Computed values

Task: estimate the r²SCAN+rVV10 result for the reaction WF6 → WF5* + F* (dissociative adsorption) on GaAs(110) clean surface (surface cell area 1.35 nm²).
Answer: transition-state interatomic distance of the W–As bond made in the reaction 2.61 angstrom, transition-state interatomic distance of the F–Ga bond made in the reaction 1.82 angstrom, transition-state interatomic distance of the W–F bond broken in the reaction 2.88 angstrom and ν_i(TS), lower bound 89 1/cm

Q: What does harmonic transition-state theory on rev-vdW-DF2 give for the bond-breaking step (CH3)2NNH2* → CH3N(CH2)NH2* + hydrogen adatom on iridium (111) with a preadsorbed CH2CHCH2 density of 2.9 nm⁻² (1.03 nm² surface supercell) (remark: this method missed its lab check on clean surfaces' barriers; the layer rearranges into a higher form than its reference, and a lower one may exist; any barrier to entering the layer is left out; may be too fast, as any rise to the separated fragments isn't counted)?
A: The log10 of the reactive sticking probability at 300 °C, assuming no blocking by the layer is -0.3.

Q: What does rev-vdW-DF2 give for CH3CH2OH adsorbed on Ru(0001) precovered with 5.9 CH3 per nm² (1.02 nm² cell)?
A: The q_Bader(ads) is -0.02 e, the ΔWF on adsorption is -0.14 eV and the top harmonic vibrational frequency of the adsorbed species is 3381 1/cm.

Task: estimate the r2SCAN meta-GGA result for an aluminum–fluorine defect pair (Al_Zr–F_O) in ordered Hf0.5Zr0.5O2 (#7) (polar orthorhombic polymorph, (001) planes occupied alternately by hafnium and zirconium, defect of net charge -2 at the oxygen position 2.04 to 2.16 Å from 2 Zr and 2.13 Å from 1 Hf) (remark: such values missed their lab check).
Answer: initial-state O 1s BE shift vs. pristine bulk (one atom, 2.1 Å from defect center) -0.43 eV, initial-state O 1s core-level binding-energy shift relative to the perfect crystal, averaged over 2 atoms 2.3 Å from the defect center -0.50 eV, initial-state O 1s BE shift vs. pristine bulk (one atom, 2.4 Å from defect center) -0.55 eV, initial-state O 1s BE shift vs. pristine bulk (one atom, 2.6 Å from defect center) -0.88 eV, initial-state O 1s BE shift vs. pristine bulk (one atom, 2.9 Å from defect center) -0.27 eV and initial-state O 1s BE shift vs. pristine bulk (one atom, 3.1 Å from defect center) -0.20 eV